Calculations on a Dy2Be2GeO7(101) slab (No. 113) (outermost layer BeO (out of BeO2), subsurface O (out of BeO2) and DyO) with r2SCAN yield a surface energy of 1.81 J/m2.
With r2SCAN+rVV10, we obtain for an Y4PTe3(201) slab (No. 65) (outermost layer Y, subsurface Y2PTe3) a surface energy of 0.67 J/m2.
Calculations on a V6C2N(0001) slab (No. 162) (outermost layer a half layer of N, subsurface 3 V) with r2SCAN yield a surface energy of 3.44 J/m2.
With r2SCAN, we obtain for an Y4ZrN5(110) slab (No. 87) (outermost layer Y, subsurface N) a surface energy of 1.83 J/m2.
With r2SCAN, we obtain for a CuInSiS4(100) slab (No. 82) (outermost layer a half layer of S, subsurface S) a surface energy of 0.47 J/m2.
With r2SCAN, we obtain for a Mg2TaN3(111) slab (No. 12) (outermost layer MgTaN2, subsurface N) a surface energy of 1.83 J/m2.
With r2SCAN, we obtain for the (10-10) facet of Rb2Mo3O9(SeO3) (No. 173) (outermost layer O (out of MoO4), subsurface a half layer of Se, O, MoO3 (out of MoO4) and MoO2) a surface energy of 0.31 J/m2.
Calculations on a Mg2HgZn2Se5(1110) slab (No. 119) (outermost layer Mg2HgZn2Se5, subsurface Mg2HgZn2Se5) with r2SCAN+rVV10 yield a surface energy of 0.52 J/m2.
With r2SCAN, we obtain for an ordered Mg0.2Zn0.8O(11-20) slab (No. 156) (outermost layer MgZn4O5, subsurface MgZn4O5) a surface energy of 1.24 J/m2.
With r2SCAN, we obtain for a Rb2CrO4(001) slab (No. 62) (outermost layer Rb, subsurface 2 O) a surface energy of 0.24 J/m2.
Calculations on a HT-clinoenstatite MgSiO3(110) slab (outermost layer O, subsurface Mg) with r2SCAN yield a surface energy of 1.07 J/m2.
Calculations on the (010) surface of NaGaBr4 (Pnma) (ending in half a plane of Br over NaGaBr2) with r2SCAN+rVV10 yield a surface energy of 0.13 J/m2.
Calculations on a C10H10Cl4MnN2(110) slab (No. 15) (outermost layer HCl, subsurface Mn) with r2SCAN+rVV10 yield a surface energy of 0.30 J/m2.
With r2SCAN, we obtain for a full-Heusler Cu2MnSn(111) slab (outermost layer a half layer of Sn, subsurface Cu) a surface energy of 1.12 J/m2.
Calculations on an Y2MgZn4(001) slab (No. 12) (outermost layer a half layer of Mg, subsurface Y) with r2SCAN yield a surface energy of 1.05 J/m2.
Calculations on a LaRh(001) slab (No. 63) (outermost layer a half layer of LaRh, subsurface LaRh) with r2SCAN yield a surface energy of 1.22 J/m2.